Calculated properties

Crystal & Space group & Case & Theory & Remark & Result \\
\hline
CdBeSeTe & R3m & - & PBEsol & - & volume 25.1 Å³/atom \\
orthorhombic zirconium titanate & Pmmm & under uniaxial strain of +2.4% in the [010] direction, other dimensions fixed & SevenNet-l3i5 (machine-learned potential) & - & energy relative to the unstrained cell 8.591 meV/atom; uniaxial stress, positive in tension 9.165 GPa \\
tetragonal Al1 Mo1 V2 & P4_2/mmc & - & r2SCAN & - & formation energy -0.20 eV/atom \\
orthorhombic O12 Sn3 Sr1 Ti4 & Amm2 & pressure: 8 GPa & evGW0@PBEsol & - & calculated smallest direct gap 2.987 eV \\
tetragonal Al1 Ga1 S4 Zn1 & I-4 & - & r2SCAN & - & calculated band gap 3.52 eV \\
trigonal Al5 As4 In1 P2 & P3m1 & pressure: 6 GPa & HSE06 & - & volume 21.4 Å³/atom \\
orthorhombic Al4 As4 B1 N1 & Imm2 & - & SevenNet-0 (machine-learned potential) & - & lowest optical phonon at the zone centre (negative if imaginary) -784.0 cm⁻¹ \\
tetragonal Bi1 K1 Sr1 & P4/nmm & - & LDA & - & formation energy -0.71 eV/atom \\
tetragonal Cr1 F2 Sn2 Te2 & P-4m2 & ε_biax = +4.5% in the (001) plane & r2SCAN & not the ground state & magnetic moment 0.00 μB/atom \\
tetragonal Pb3 Se5 Sn2 & I4/mmm & ε_biax = +1% in the (001) plane & r2SCAN & - & volume 29.2 Å³/atom \\
orthorhombic Mo2 Ni1 Pt1 & Pmm2 & pressure: 4 GPa & r²SCAN+SOC & - & density of states within about 0.2 eV of the Fermi level 0.756 states/eV per atom; mean Fermi velocity 3.423 10⁵ m/s \\
AgAlTe2 & Pna21 & - & r2SCAN & - & hole mass (harmonic mean over directions) 0.372 m_e \\
trigonal Hf1 Mg3 Rh8 & P3m1 & - & HSE06 & doubtful: it includes the strain energy of another functional's geometry & formation energy -0.50 eV/atom \\
monoclinic C28H14O6 & P2_1/c & pressure: 2 GPa & r2SCAN & - & calculated smallest direct gap 0.551 eV \\
Ta5Co4Mo & P4/mmm & - & EAM (force field) & - & shear modulus (Hill average) 40.33 GPa; Young's modulus (Hill average) 112.2 GPa; elastic constant C11 182.5 GPa; elastic constant C12 171.5 GPa; elastic constant C13 155.0 GPa; elastic constant C33 220.9 GPa \\
hexagonal Br1 H1 O1 Pb1 & P6_3mc & - & LDA & - & hole mass (harmonic mean over directions) 1.724 m_e \\